Q: What does r²SCAN give for ordered Mg0.5Zn1.5SiO4 (Cm) (remark: doubtful: the cell and its end members may not have kept one structure)?
A: The energy of mixing from Mg2SiO4 and Zn2SiO4 in the Cmc21 structure is 1.139 meV/atom.